Calculations on the GaAsSb (Sb fraction 0.875)/AlAs interface on a (110) AlAs0.66Sb0.34 substrate with HSE06 + spin-orbit coupling yield an electron barrier from the first layer into the second of 0.0859 eV, a hole barrier from the first layer into the second of 1.39 eV, a calculated first layer's gap of 0.376 eV and a calculated second layer's gap of 1.85 eV.
With r2SCAN+rVV10 with HSE06 band edges, we obtain for the F-43m InSb(100)/P4/nmm BaHBr(001) heterointerface a valence offset (film less substrate) of 2.21 eV and a conduction offset (film less substrate) of -1.78 eV.
Calculations on a NiPt gate electrode on a-ZrO2 with r2SCAN with HSE06 band edges (remark: a learned potential made the glass; doubtful) yield a hole barrier of 3.08 eV.
Calculations on P63mc BeO(10-10) on Pmc21 AlInN2(110) [wurtzite (10-10)] with r2SCAN+rVV10 with HSE06 band edges yield a valence offset (film less substrate) of -2.72 eV and a conduction offset (film less substrate) of 4.36 eV.